Computed values

We ran optB86b-vdW on GeSc2Se2Te2 (I-4m2) (remark: doubtful: the gap is so narrow that the bands may be crossed or inverted) and found that its calculated E_g^dir is 0.327 eV.